Computed values

V$_3$PtN (space group C2/m), (1 0 0) facet, 13.2 Å thick film / r2SCAN+SOC (remark: doubtful: it includes the strain energy of another functional's geometry) / surface formation energy 2.7 J/m^2